[DFT-PBE] MgAg4Cd2Sn (space group R-3m), -1% uniaxial strain along [0001]: cell parameter a = 4.814 Å, c lattice constant = 23.80 Å, crystal density = 8.338 g cm⁻³, average distance from each atom to its closest neighbor = 2.879 Å, minimum first-shell distance around Sn = 2.982 Å, d_max from Sn to its first coordination shell = 3.002 Å
[PBE+U] BaYFe3O7 (space group Cmm2): cell parameter a = 11.28 Å, b-axis lattice constant = 11.97 Å, c lattice constant = 5.430 Å
[DFT-PBE] cubic RuSrO3, at 7.5 GPa: cell parameter a = 3.908 Å, crystal density = 6.583 g cm⁻³, average distance from each atom to its closest neighbor = 2.116 Å, minimum first-shell distance around Sr = 2.764 Å, d_max from Sr to its first coordination shell = 2.764 Å, relative change in volume ΔV/V_0 = -4.075 %; vs experiment: RuSrO3 (orthorhombic, Pnma) at ambient pressure: density 6.484 g/cm³
[PBE+D3(BJ)] TiZrSe2Te2 (space group P2/m, #10), -0.8% biaxial strain in the (001) plane: cell parameter a = 6.215 Å, b-axis lattice constant = 3.646 Å, c lattice constant = 6.435 Å, crystal density = 6.292 g cm⁻³, average distance from each atom to its closest neighbor = 2.657 Å, minimum first-shell distance around Se = 2.587 Å